compound	system	method	remark	oxygen-17 quadrupolar coupling C_Q [MHz]
a-InGaZnO₄ (low density, 5.24 g/cc)	O atom (bonded to 1 Ga and 3 Zn at 1.90 to 2.00 Å), sample 4, generated by quenching, no defect introduced	HSE06 on r2SCAN geometries	such values missed their lab check; a learned potential made the glass	1.72